Calculated properties

Within DFT (PBEsol), rhombohedral Zn<sub>2</sub>HgBeS<sub>4</sub> (R3m, no. 160) is found to have a C13 of 50.21 GPa, a C33 of 158.3 GPa, a C44 of 27.27 GPa, a ν (Hill average) of 0.322, a polycrystalline longitudinal sound velocity of 4.777 km s⁻¹ and a polycrystalline transverse sound velocity of 2.449 km s⁻¹. Within BEEF-vdW, trigonal GaSiO<sub>3</sub> (P-31m, no. 162) is found to have a C13 of 62.44 GPa, a C33 of 197.7 GPa, a C44 of 44.40 GPa, a ν (Hill average) of 0.272, a polycrystalline longitudinal sound velocity of 7.649 km s⁻¹ and a polycrystalline transverse sound velocity of 4.278 km s⁻¹. rhombohedral YRbSTe (R3m, no. 160) was studied in DFT (PBEsol), where its C13 equals 22.23 GPa, its C33 equals 65.89 GPa, its C44 equals 23.59 GPa, its ν (Hill average) equals 0.246, its polycrystalline longitudinal sound velocity equals 3.884 km s⁻¹ and its polycrystalline transverse sound velocity equals 2.253 km s⁻¹. tetragonal Lu<sub>2</sub>Ba<sub>3</sub>Se<sub>6</sub> (I4/mmm, no. 139) was studied in DFT (PBEsol), where its C13 equals 23.96 GPa, its C33 equals 70.78 GPa, its C44 equals 8.67 GPa, its ν (Hill average) equals 0.339, its polycrystalline longitudinal sound velocity equals 3.313 km s⁻¹ and its polycrystalline transverse sound velocity equals 1.636 km s⁻¹. tetragonal CuAgCd (I4mm, no. 107) was studied in DFT (PBEsol), where its C13 equals 108.2 GPa, its C33 equals 122.3 GPa, its C44 equals 65.09 GPa, its direction-averaged ω<sub>p</sub> equals 8.912 eV, its unscreened plasma energy in the basal plane equals 9.149 eV and its intraband plasma frequency ω<sub>p</sub> (E ∥ c) equals 8.416 eV. Within DFT (PBEsol), tetragonal PtRu<sub>2</sub>Nb (P4/mmm, no. 123) is found to have a C13 of 228.4 GPa, a C33 of 434.9 GPa, a C44 of 227.4 GPa, a direction-averaged ω<sub>p</sub> of 6.021 eV, an unscreened plasma energy in the basal plane of 6.262 eV and an intraband plasma frequency ω<sub>p</sub> (E ∥ c) of 5.508 eV. Within DFT (PBEsol), tetragonal PdRb<sub>2</sub>H<sub>2</sub> (I4/mmm, no. 139) is found to have a C13 of 6.96 GPa, a C33 of 33.80 GPa, a C44 of 4.85 GPa, a ν (Hill average) of 0.283, a polycrystalline longitudinal sound velocity of 2.608 km s⁻¹ and a polycrystalline transverse sound velocity of 1.435 km s⁻¹. Within DFT (PBEsol), tetragonal AuRb<sub>3</sub>Br<sub>2</sub> (I4/mmm, no. 139) is found to have a C13 of 3.64 GPa, a C33 of 31.48 GPa, a C44 of 3.47 GPa, a ν (Hill average) of 0.292, a polycrystalline longitudinal sound velocity of 2.249 km s⁻¹ and a polycrystalline transverse sound velocity of 1.218 km s⁻¹. tetragonal PbZnTi<sub>2</sub> (P4/mmm, no. 123) was studied in hybrid DFT (HSE06), where its C13 equals 75.29 GPa, its C33 equals 174.4 GPa, its C44 equals 89.50 GPa, its ν (Hill average) equals 0.243, its polycrystalline longitudinal sound velocity equals 4.799 km s⁻¹ and its polycrystalline transverse sound velocity equals 2.796 km s⁻¹. Within rVV10, trigonal Bi<sub>2</sub>STeI<sub>2</sub> (P3m1, no. 156) is found to have a C13 of 14.55 GPa, a C33 of 30.34 GPa, a C44 of 9.52 GPa and a ν (Hill average) of 0.297. Within DFT (PBEsol), trigonal Cd<sub>3</sub>Be<sub>3</sub>S<sub>5</sub>Se (P3m1, no. 156) is found to have a C13 of 46.84 GPa, a C33 of 168.9 GPa, a C44 of 19.51 GPa, a ν (Hill average) of 0.333, a polycrystalline longitudinal sound velocity of 4.923 km s⁻¹ and a polycrystalline transverse sound velocity of 2.462 km s⁻¹. tetragonal AgPd<sub>2</sub>V (P4/mmm, no. 123) was studied in DFT (PBEsol), where its C13 equals 141.8 GPa, its C33 equals 243.5 GPa, its C44 equals 84.72 GPa, its ν (Hill average) equals 0.332, its polycrystalline longitudinal sound velocity equals 5.034 km s⁻¹ and its polycrystalline transverse sound velocity equals 2.524 km s⁻¹. Within DFT (PBEsol), Ga6N5As (P31m) is found to have a C13 of 78.49 GPa, a C33 of 319.9 GPa, a C44 of 73.42 GPa, a ν (Hill average) of 0.264, a H<sub>V</sub> (empirical estimate) of 13.07 GPa and a polycrystalline longitudinal sound velocity of 6.670 km s⁻¹. Al4P3As (P-4m2) was studied in DFT (PBEsol), where its C13 equals 63.26 GPa, its C33 equals 122.1 GPa, its C44 equals 56.79 GPa, its ν (Hill average) equals 0.276, its H<sub>V</sub> (empirical estimate) equals 6.621 GPa and its polycrystalline longitudinal sound velocity equals 7.225 km s⁻¹. tetragonal NiRh (P4/mmm, no. 123) was studied in DFT (PBEsol), where its C13 equals 216.3 GPa, its C33 equals 335.1 GPa, its C44 equals 173.8 GPa, its ν (Hill average) equals 0.298, its polycrystalline longitudinal sound velocity equals 6.168 km s⁻¹ and its polycrystalline transverse sound velocity equals 3.305 km s⁻¹. tetragonal CuZrHf (I4mm, no. 107) was studied in DFT (PBEsol), where its C13 equals 100.9 GPa, its C33 equals 167.1 GPa, its C44 equals 73.27 GPa, its direction-averaged ω<sub>p</sub> equals 3.853 eV, its unscreened plasma energy in the basal plane equals 4.008 eV and its intraband plasma frequency ω<sub>p</sub> (E ∥ c) equals 3.522 eV. Within DFT (PBEsol), Cs2Mg2AsSb (P4mm) is found to have a C13 of 11.48 GPa, a C33 of 25.38 GPa, a C44 of 9.97 GPa, a ν (Hill average) of 0.213, a polycrystalline longitudinal sound velocity of 3.009 km s⁻¹ and a polycrystalline transverse sound velocity of 1.817 km s⁻¹. tetragonal K<sub>2</sub>Cs<sub>2</sub>OBr<sub>2</sub> (I4/mmm, no. 139) was studied in DFT (PBEsol), where its C13 equals 5.45 GPa, its C33 equals 25.10 GPa, its C44 equals 2.15 GPa and its ν (Hill average) equals 0.316. tetragonal RbCsGeBr<sub>4</sub> (I4mm, no. 107) was studied in DFT (PBEsol), where its C13 equals 8.21 GPa, its C33 equals 34.03 GPa, its C44 equals 3.96 GPa, its ν (Hill average) equals 0.311, its polycrystalline longitudinal sound velocity equals 2.684 km s⁻¹ and its polycrystalline transverse sound velocity equals 1.406 km s⁻¹. tetragonal AuLa<sub>2</sub>Ba (P4mm, no. 99) was studied in hybrid DFT (HSE06), where its C13 equals 17.26 GPa, its C33 equals 33.79 GPa, its C44 equals 13.33 GPa, its ν (Hill average) equals 0.283, its polycrystalline longitudinal sound velocity equals 2.500 km s⁻¹ and its polycrystalline transverse sound velocity equals 1.374 km s⁻¹. Within DFT (r2SCAN), BaGd2O3 (P-3m1) (remark: not the ground state) is found to have a C13 of 68.97 GPa, a C33 of 166.9 GPa, a C44 of 74.62 GPa, a largest local spin magnetic moment μ<sub>spin</sub> of 6.876 μ_B, a ν (Hill average) of 0.227 and a polycrystalline longitudinal sound velocity of 4.682 km s⁻¹. Within SOGGA11, tetragonal In<sub>2</sub>AgAsS<sub>2</sub> (I-4m2, no. 119) is found to have a C13 of 30.79 GPa, a C33 of 54.35 GPa, a C44 of 23.03 GPa, a ν (Hill average) of 0.304, a polycrystalline longitudinal sound velocity of 3.658 km s⁻¹ and a polycrystalline transverse sound velocity of 1.940 km s⁻¹. Within DFT (PBEsol), tetragonal PdRh<sub>2</sub>Ru (P4/mmm, no. 123) is found to have a C13 of 193.1 GPa, a C33 of 416.1 GPa, a C44 of 161.7 GPa, a direction-averaged ω<sub>p</sub> of 7.372 eV, an unscreened plasma energy in the basal plane of 7.844 eV and an intraband plasma frequency ω<sub>p</sub> (E ∥ c) of 6.324 eV. rhombohedral PtZnLa<sub>2</sub>O<sub>6</sub> (R-3, no. 148) was studied in DFT (PBEsol), where its C13 equals 121.6 GPa, its C33 equals 224.0 GPa, its C44 equals 54.77 GPa, its ν (Hill average) equals 0.361, its polycrystalline longitudinal sound velocity equals 5.273 km s⁻¹ and its polycrystalline transverse sound velocity equals 2.457 km s⁻¹. Ba2PtH4 (I4/mmm) was studied in DFT (PBEsol), where its C13 equals 23.12 GPa, its C33 equals 61.11 GPa, its C44 equals 7.75 GPa, its ν (Hill average) equals 0.332, its polycrystalline longitudinal sound velocity equals 2.945 km s⁻¹ and its polycrystalline transverse sound velocity equals 1.477 km s⁻¹. Within DFT (PBEsol), rhombohedral GaLiPdBa (R3m, no. 160) is found to have a C13 of 21.71 GPa, a C33 of 53.99 GPa, a C44 of 7.56 GPa, a ν (Hill average) of 0.353, a polycrystalline longitudinal sound velocity of 3.307 km s⁻¹ and a polycrystalline transverse sound velocity of 1.575 km s⁻¹. rhombohedral Mo<sub>2</sub>CGe (R3m, no. 160) was studied in DFT (PBEsol), where its C13 equals 181.0 GPa, its C33 equals 341.9 GPa, its C44 equals 85.91 GPa, its direction-averaged ω<sub>p</sub> equals 5.348 eV, its unscreened plasma energy in the basal plane equals 5.710 eV and its intraband plasma frequency ω<sub>p</sub> (E ∥ c) equals 4.540 eV. rhombohedral GaIn<sub>2</sub>Al<sub>2</sub>N<sub>5</sub> (R-3m, no. 166) was studied in DFT (PBEsol), where its C13 equals 91.68 GPa, its C33 equals 481.2 GPa, its C44 equals 119.2 GPa, its ν (Hill average) equals 0.246, its polycrystalline longitudinal sound velocity equals 7.553 km s⁻¹ and its polycrystalline transverse sound velocity equals 4.381 km s⁻¹. rhombohedral GaBiO<sub>3</sub> (R-3, no. 148) was studied in rVV10 (remark: doubtful: it relaxed to a cell whose proportions differ from the given one's by over 8%), where its C13 equals 43.65 GPa, its C33 equals 35.18 GPa, its C44 equals 37.74 GPa, its ν (Hill average) equals 0.258, its polycrystalline longitudinal sound velocity equals 3.717 km s⁻¹ and its polycrystalline transverse sound velocity equals 2.122 km s⁻¹. tetragonal Cu<sub>3</sub>CrAs<sub>2</sub> (P-4m2, no. 115) was studied in DFT (PBEsol), where its C13 equals 92.01 GPa, its C33 equals 253.0 GPa, its C44 equals 11.37 GPa, its largest local spin magnetic moment μ<sub>spin</sub> equals 1.710 μ_B and its ν (Hill average) equals 0.385. trigonal WVHf (P3m1, no. 156) was studied in DFT (PBEsol), where its C13 equals 142.2 GPa, its C33 equals 244.7 GPa, its C44 equals 79.81 GPa, its direction-averaged ω<sub>p</sub> equals 4.864 eV, its unscreened plasma energy in the basal plane equals 4.383 eV and its intraband plasma frequency ω<sub>p</sub> (E ∥ c) equals 5.706 eV. Within rev-vdW-DF2, rhombohedral Ca<sub>2</sub>SCl<sub>2</sub> (R-3m, no. 166) is found to have a C13 of 10.82 GPa, a C33 of 25.92 GPa, a C44 of 7.49 GPa and a ν (Hill average) of 0.258.